Simulation summary

When Si(OEt)4 adsorbed on chlorinated rutile TiO2(110), with 2.6 terminal Cl and 2.6 bridging Cl per nm² (coverage 0.87 per nm², intact) is calculated with HSE06-D3//r²SCAN+rVV10 (remark: not checked against measurements; depends on the slab's thickness), the energy of adsorption, negative when adsorption is favorable is -1.23 eV.
We ran optB88-vdW//rev-vdW-DF2 on HCOOH on PF3/Rh(111) at a precoverage of 3.0 PF3/nm² (slab cell with a surface area of 1.01 nm²) (remark: the same calculation in rev-vdW-DF2 missed its lab check on clean surfaces) and found that its Ead (negative = bound) is -0.89 eV.
When HCOOH adsorbed on Mo(321) precovered with 5.4 I per nm² (1.11 nm² cell) is calculated with r²SCAN+rVV10//rev-vdW-DF2 (remark: the same calculation in rev-vdW-DF2 missed its lab check on clean surfaces; the layer rearranges into a higher form than its reference, and a lower one may exist), the Ead (negative = bound) is -0.81 eV and the change in adsorbate binding energy from the clean surface (positive = weakened, negative = strengthened) is 1.24 eV.
We ran HSE06-D3//r²SCAN+rVV10 on ZrCp(NMe2)3 adsorbed on a free monolayer of WSe2 (molecular adsorption, coverage 0.66 nm⁻²) (remark: not checked against measurements) and found that its energy of adsorption, negative when adsorption is favorable is -1.17 eV.
We ran rev-vdW-DF2 on atomic Cl on Zn-precovered Ru(0001) (15.7 Zn/nm²) (slab cell with a surface area of 1.02 nm²) (remark: this method missed its lab check on clean surfaces) and found that its Ead (negative = bound) is -3.28 eV and its change in adsorbate binding energy from the clean surface (positive = weakened, negative = strengthened) is 0.75 eV.
When CH4 adsorbed on Al-terminated γ-TiAl(110) precovered with 10.2 CH3 per nm² (slab cell with a surface area of 1.37 nm²) is calculated with rev-vdW-DF2 (remark: this method missed its lab check on clean surfaces; the surface itself rearranges; the layer rearranges into a lower form than its reference; may include a further rebuilding of the surface), the Ead (negative = bound) is -0.12 eV and the change in adsorbate binding energy from the clean surface (positive = weakened, negative = strengthened) is -0.01 eV.
When Co(iPr-dad)2 adsorbed on Si-terminated CoSi2(111) precovered with 4.0 CH3 per nm² (1.49 nm² cell, iPr-dad: 1,4-diisopropyl-1,4-diazabutadiene) is calculated with RPBE//rev-vdW-DF2 (remark: the same calculation in rev-vdW-DF2 missed its lab check on clean surfaces), the Ead (negative = bound) is 0.69 eV and the change in adsorbate binding energy from the clean surface (positive = weakened, negative = strengthened) is 0.28 eV.
When adsorbed ScBr3 on Al3Sc(111) (mixed Al/Sc termination, CH3 precoverage 8.6 nm⁻²) (slab cell with a surface area of 1.16 nm²) is calculated with RPBE//rev-vdW-DF2 (remark: the same calculation in rev-vdW-DF2 missed its lab check on clean surfaces; the layer rearranges into a higher form than its reference, and a lower one may exist), the Ead (negative = bound) is -0.80 eV.